First-principles data

## SrAl6HfO12 (#5), +1.5% biaxial strain in (001), no Poisson relaxation
GGA-PBE results
average distance from each atom to its closest neighbor: 1.815 Å
distance from oxygen to the closest atom in its first coordination shell: 1.708 Å
d_max from O to its first coordination shell: 1.859 Å